DFT results

With the study of adsorption in the RPA (on RPBE's orbitals and r2SCAN's structures), we obtain for the (100) face of monoclinic ScGaO3 (space group C2/m, #12) (sites: 1) a fluorine adsorption energy in the random phase approximation of 2.18 eV.